Formula	Symmetry	Functional	Remark	Relative energy vs. the Amm2 polymorph [meV atom⁻¹]
BaSrZr2O6	P4/mmm	r2SCAN	-	-0.01
rhombohedral BaTiO₃	-	PET-OMat-S (machine-learned potential)	-	-0.50
rhombohedral KNbO₃	-	PBE	doubtful: it includes the strain energy of another functional's geometry	-0.33